Calculations on the iridium platinum germanide IrPt2Ge4 (No. 12) with SOGGA yield a near-Fermi-level density of states (DOS, window half-width ≈ 0.2 eV) of 0.266 states/eV per atom.
With PBEsol, we obtain for the Co-Mn-Al-Ni compound Co3Mn2Al2Ni (No. 115) a near-Fermi-level density of states (DOS, window half-width ≈ 0.2 eV) of 0.439 states/eV per atom, a spin polarization around the Fermi energy of 57.94 %, a largest local spin magnetic moment μ_spin of 2.852 Bohr magnetons, a magnetocrystalline anisotropy energy E_MCA (positive favors an easy axis) of 0.005 meV/atom, an E_MCA/V (easy axis positive) of 0.069 MJ/m³ and an orbital magnetic moment of the most magnetic element of 0.013 Bohr magnetons.